Calculated properties

According to HSE06-D3(BJ)//r2SCAN+rVV10, the reaction PH3(g) → PH2* + H* (dissociative adsorption) at the two atoms of one dimer (bare Si and bare Si) on otherwise Br-covered Si(001)-2×1 (2.36 nm² cell) (remark: r2SCAN+rVV10 missed its lab check on barriers) has an activation energy from the adsorbed state of 0.74 eV, a relative energy of the transition state (zero = separated reactants) of -0.90 eV and a reverse barrier height E_b,rev of 1.67 eV.
According to RPBE//r2SCAN+rVV10, the reaction O-SiMe3* + Hf(NEtMe)4 → O-Hf(NEtMe)3* + SiMe3(NEtMe) (inhibitor's displacement; following O-H* + SiMe3(NMe2) → O-SiMe3* + HNMe2; the grafted Si is bonded to one O of the surface) on α-cristobalite SiO2(101) with 4.9 single silanols per nm² (1.63 nm² cell) (remark: not checked against measurements; a higher saddle may lie on the way) has an activation energy from the adsorbed state of 3.63 eV and a relative energy of the transition state (zero = separated reactants) of 4.39 eV.